First-principles data

Compound, Case, Method, Remark, Result
acid ionization [Zr(C₂O₄)₂(H₂O)₄](aq) ⇌ H⁺(aq) + [Zr(C₂O₄)₂(OH)(H₂O)₃]⁻(aq), "ligand, in any protonation state: oxalate", PBE0-D3(BJ)/SMD//B3LYP-D4 with 12 explicit outer waters, the same calculation in ωB97M-V/SMD missed its lab check; the method's mean absolute error on like measurements is 2.2 log units, acid dissociation constant (pKa) at 25 °C 3.9
reaction [Hf(HPO₄)(H₂PO₄)(OH)(H₂O)₃](aq) ⇌ [Hf(HPO₄)₂(OH)(H₂O)₂]⁻(aq) + H₂O + H⁺(aq), "ligand, in any protonation state: phosphate", LC-ωPBE-D3(BJ)/SMD//B3LYP-D4 with no outer waters and a literature proton hydration energy, the same calculation in ωB97M-V/SMD missed its lab check; the method's mean absolute error on like measurements is 4.1 log units, acid dissociation constant (pKa) at 25 °C 1.7
reaction of [GeCl(H₂O)₂]⁺ with H₂O in water to give [GeCl(OH)(H₂O)₂] and H⁺, -, PBE0-D3(BJ)/SMD//B3LYP-D4 with no outer waters and a literature proton hydration energy, the same calculation in ωB97M-V/SMD missed its lab check; the method's mean absolute error on like measurements is 4.1 log units, acid dissociation constant (pKa) at 25 °C -1.8
the aqueous equilibrium [Ba(C4H4O6)(H2O)6] ⇌ [Ba(C4H4O6)(OH)(H2O)5]⁻ + H⁺, "ligand, in any protonation state: L-tartrate", r2SCAN-D4/SMD//B3LYP-D4 with 12 explicit outer waters, the same calculation in ωB97M-V/SMD missed its lab check; the method's mean absolute error on like measurements is 2.6 log units, acid dissociation constant (pKa) at 25 °C 15.4
acid ionization [Co(C₂H₅O₇P₂)(H₂O)₃](aq) ⇌ H⁺(aq) + [Co(C₂H₄O₇P₂)(H₂O)₃]⁻(aq), "ligand, in any protonation state: 1-hydroxyethane-1,1-diphosphonate", PBE0-D3(BJ)/SMD//B3LYP-D4 with 12 explicit outer waters, "the same calculation in ωB97M-V/SMD missed its lab check; the method's mean absolute error on like measurements is 2.2 log units; a ligand is largely a radical, so the oxidation state is only formal", acid dissociation constant (pKa) at 25 °C -0.5
reaction of [In(C₄H₄O₆)(H₂O)₄]⁺ with H₂O in water to give [In(C₄H₄O₆)(OH)(H₂O)₄] and H⁺, "ligand, in any protonation state: L-tartrate", PBE0-D3(BJ)/SMD//B3LYP-D4 with 12 explicit outer waters, the same calculation in ωB97M-V/SMD missed its lab check; the method's mean absolute error on like measurements is 2.2 log units, acid dissociation constant (pKa) at 25 °C 0.3
acid ionization [Ge(H₂PO₄)₂(OH)₂(H₂O)](aq) ⇌ H⁺(aq) + [Ge(H₂PO₄)₂(OH)₃]⁻(aq), "ligand, in any protonation state: phosphate", ωB97M-V/C-PCM//B3LYP-D4 with no outer waters and a literature proton hydration energy, the same calculation in ωB97M-V/SMD missed its lab check, acid dissociation constant (pKa) at 25 °C -7.2
the aqueous equilibrium [Te(C6H5O7)(OH)4]⁻ ⇌ [TeO(C6H5O7)(OH)3]²⁻ + H⁺, "ligand, in any protonation state: citrate", ωB97M-V/C-PCM//B3LYP-D4 with no outer waters and a literature proton hydration energy, the same calculation in ωB97M-V/SMD missed its lab check, acid dissociation constant (pKa) at 25 °C 2.8
the aqueous equilibrium [Hf(C2O4)(H2O)6]²⁺ ⇌ [Hf(C2O4)(OH)(H2O)4]⁺ + H2O + H⁺, "ligand, in any protonation state: oxalate", PBE0-D3(BJ)/SMD//B3LYP-D4 with 12 explicit outer waters, the same calculation in ωB97M-V/SMD missed its lab check; the method's mean absolute error on like measurements is 2.2 log units, acid dissociation constant (pKa) at 25 °C -3.0
the aqueous equilibrium [Mn(C5H7O2)(H2O)4]⁺ ⇌ [Mn(C5H7O2)(OH)(H2O)3] + H⁺, "ligand, in any protonation state: acetylacetonate", PBE0-D3(BJ)/SMD//B3LYP-D4 with 12 explicit outer waters, the same calculation in ωB97M-V/SMD missed its lab check; the method's mean absolute error on like measurements is 2.2 log units, acid dissociation constant (pKa) at 25 °C 7.7
acid ionization [As(C₃H₃O₄)(OH)₂](aq) ⇌ H⁺(aq) + [As(C₃H₂O₄)(OH)₂]⁻(aq), "ligand, in any protonation state: malonate", DLPNO-CCSD(T)/CBS//B3LYP-D4 plus ωB97M-V/SMD solvation with no outer waters and a literature proton hydration energy, the same calculation in ωB97M-V/SMD missed its lab check; the method's mean absolute error on like measurements is 4.4 log units, acid dissociation constant (pKa) at 25 °C 8.0
acid ionization [Hg(C₃H₃O₄)(OH)(H₂O)₂](aq) ⇌ H⁺(aq) + [Hg(C₃H₂O₄)(OH)(H₂O)₂]⁻(aq), "ligand, in any protonation state: malonate", ωB97M-V/SMD//B3LYP-D4 with 12 explicit outer waters, this method missed its lab check; the method's mean absolute error on like measurements is 1.6 log units; a structure keeps a stray imaginary mode, acid dissociation constant (pKa) at 25 °C 4.5; standard reaction Gibbs energy at 25 °C 25.8 kJ/mol